DFT results

elementary step *CH₃Cl → *CH₃ + *Cl on tetragonal-phase MoSi₂(110) with mixed Mo/Si termination by rev-vdW-DF2 (remark: this method missed its lab check) -> activation barrier from the adsorbed reactant 0.79 eV, energy of the transition state relative to the gas-phase reactant 0.05 eV